Simulation summary

v2-sregTM run on UO2 (space group Fm-3m), Cl substituting for O, 1 in 16 (remark: doubtful) finished: density of states within about 0.4 eV of the Fermi energy = 1.284 states/eV per atom, spin polarization ratio near the Fermi energy = 92.34 %
N12 run on Ni5Co3Ru2 (space group P3m1, No. 156) finished: density of states within about 0.4 eV of the Fermi energy = 1.367 states/eV per atom, spin polarization ratio near the Fermi energy = -38.37 %, largest atomic spin magnetic moment = 1.643 μ_B